Calculations on the reaction O-H* + ZrCp(NMe2)3 → O-Zr(C5H5)(NMe2)2* + HNMe2 (ZrCp(NMe2)3 = (cyclopentadienyl)tris(dimethylamido)zirconium) at a full inhibitor layer of (dimethylamino)trimethylsilane (bound by SiMe3(NMe2) + H* → SiC3H9* + C2H7N; 2.5 per nm²) on a-HfO2 (6.7 OH/nm²) (1.19 nm² cell) with HSE06-D3(BJ)//r2SCAN+rVV10 (remark: not checked against measurements; a surface atom is drawn up, over an unknown barrier; one patch of a glass that a learned potential made) yield a reaction energy with the products still adsorbed, referenced to the separated reactants of 0.37 eV.
Calculations on the reaction [C6H9]* + RuO4 → [C6H9]O2RuO2* at a full inhibitor layer of 1-hexyne (bound by BuCCH → C6H9* + ½ H2; 5.6 per nm²), less one molecule per cell, on pristine TiN(100) (1.78 nm² cell) with r2SCAN+rVV10 (remark: not checked against measurements; its electronic state is in doubt; other bonds change too) yield a reaction energy with the products still adsorbed, referenced to the separated reactants of -5.02 eV.
Calculations on the reaction Ru(chd)(CO)3 → Ru(CO)3* + chd* (Ru(chd)(CO)3 = tricarbonyl(1,3-cyclohexadiene)ruthenium) at a full inhibitor layer of 3-hexyne (bound by hexyne → C6H9* + ½ H2; 2.7 per nm²), less one molecule per cell, on clean Cu(111) (1.48 nm² cell) with optB88-vdW//r2SCAN+rVV10 (remark: not checked against measurements; the inhibitors move aside, over an unknown barrier) yield a reaction energy with the products still adsorbed, referenced to the separated reactants of -1.00 eV.
With r2SCAN+rVV10, we obtain for the reaction O-H* + MoO2Cl2 → O-MoO2Cl* + HCl at a full inhibitor layer of octylphosphonic acid (bound by OctPO3H2 + OH* → PC8H18O3* + H2O; 4.1 per nm²), less one molecule per cell, on a-SiO2 (4.1 OH/nm²) (1.45 nm² cell) (remark: not checked against measurements; one patch of a glass that a learned potential made; the reference layer relaxed to a lower form; the slab has a lower form) a reaction energy with the products still adsorbed, referenced to the separated reactants of -0.43 eV.
Calculations on the reaction HfCp(NMe2)3 → Hf(C5H5)(NMe2)2* + NMe2* (HfCp(NMe2)3 = (cyclopentadienyl)tris(dimethylamido)hafnium) on Ru(0001) with a (2×2) overlayer of 0.25 ML O in hcp hollow sites (1.01 nm² cell) with r2SCAN+rVV10 (remark: not checked against measurements) yield a ΔEr for forming the adsorbed products from the non-interacting reactants, with the surface annealed of -2.95 eV.
With optB88-vdW//r2SCAN+rVV10, we obtain for the reaction Ru(cymene)(chd·H)* + H2 → RuH(cymene)(chd·H)* + H* (with that H on an atom that held the fragment) on β-Si3N4(0001) with 6.0 OH and 6.0 NH per nm², carrying the product of O-H* + Ru(cymene)(chd) → O-Ru(cymene)(chd·H)* (1.50 nm² cell) (remark: not checked against measurements; a product has no bond to the surface, and might desorb; other bonds change too; the slab has a lower form) a ΔEr for forming the adsorbed products from the non-interacting reactants, with the surface annealed of -0.32 eV.
Calculations on the reaction RuO4 → RuO3* + O* on (110)-oriented W with a (2×1) superstructure of O in threefold hollows (one O per two surface W atoms) (1.13 nm² cell) with optB88-vdW//r2SCAN+rVV10 (remark: not checked against measurements; other bonds change too) yield a reaction energy with the products still adsorbed, referenced to the separated reactants of -6.48 eV.
Calculations on the reaction Ru(tmm)(CO)3 → C7H5O3Ru* + H* (by C-H scission; Ru(tmm)(CO)3 = tricarbonyl(trimethylenemethane)ruthenium) at a full inhibitor layer of ethanol (bound by EtOH + OH* → C2H5O* + H2O; 5.7 per nm²) on wurtzite CoO(0001) with 5.7 bridging OH per nm² (a model of cobalt's native oxide) (1.40 nm² cell) with rev-vdW-DF2//r2SCAN+rVV10 (remark: not checked against measurements; the inhibitors move aside, over an unknown barrier; this method nearly closes the oxide's gap) yield a reaction energy with the products still adsorbed, referenced to the separated reactants of 2.68 eV.